First-principles data

formula	space group	case	theory	remark	top optical phonon [cm-1]
Pb3Sn2CdTe6	C2/m	-	MACE-MPA-0 (machine-learned potential)	without LO-TO splitting	107
orthorhombic Nb3WCo2Ge3	Amm2, No. 38	-	SevenNet-l3i5 (machine-learned potential)	without LO-TO splitting	284
tetragonal K5CuO2Te	P4/mmm, No. 123	-	DFT-PBEsol	without LO-TO splitting	627
hexagonal Mn4CuC2As	P-6m2, No. 187	-	PET-OMat-S (machine-learned potential)	without LO-TO splitting	589
orthorhombic ordered Al0.5Ga0.5	Cmcm, No. 63	fixed AlSb cell	SG4	without LO-TO splitting	189
trigonal Al4NP2As	P3m1, No. 156	-	GFN1-xTB (tight binding)	without LO-TO splitting	505
rhombohedral Hg2Zn5S5Se2	R3m, No. 160	-	Stillinger-Weber (force field)	without LO-TO splitting	452
PdNi6	C2/m	-	PET-OMat-S (machine-learned potential)	without LO-TO splitting	276
SnSi5N8	I-4	-	PET-OMAD-S (machine-learned potential)	without LO-TO splitting	968
tetragonal BaCu2S2	I4/mmm, No. 139	-0.75% strain applied along the [110] axis	DFT-PBEsol	without LO-TO splitting	299
C18H12Br4	P-1	at 2 GPa	rVV10	without LO-TO splitting	3142
orthorhombic Sc4SiSe3	Cmmm, No. 65	-	DFT-PBEsol	without LO-TO splitting	358
Fe6GaGe2	P-62m	-	MACE-MPA-0 (machine-learned potential)	without LO-TO splitting	264
C8H7BrO2Ru	P-1	at 4 GPa	rVV10	without LO-TO splitting	3241
orthorhombic HfIr2VO8	C222, No. 21	-	PET-OMat-S (machine-learned potential)	without LO-TO splitting	767
trigonal ordered Al4.5Ga1.5N	P-3m1, No. 164	-	SevenNet-l3i5 (machine-learned potential)	without LO-TO splitting	892
rhombohedral NiAlAsSe	R3m, No. 160	-	PET-OMat-S (machine-learned potential)	without LO-TO splitting	344
Ba2WAuO6	C2/m	-	PET-OMat-S (machine-learned potential)	without LO-TO splitting	744
orthorhombic FeCo2Rh	Pnma, No. 62	-	DFT-PBEsol	without LO-TO splitting	268
monoclinic C2H6N4Se2	P21/c, No. 14	under an applied pressure of 3 GPa	HSE06+D3	without LO-TO splitting	3444
rhombohedral PbCrF6	R-3m, No. 166	-	SevenNet-0 (machine-learned potential)	without LO-TO splitting	559
trigonal Ba2SrSb2	P-3m1, No. 164	-	DFT (LDA)	without LO-TO splitting	125
tetragonal CaCdGa3	I-4m2, No. 119	-	PET-MAD-S 1.6 (machine-learned potential)	without LO-TO splitting	246
C4H10Br2CuN10	P-1	-	r2SCAN+D3(BJ)	without LO-TO splitting	3496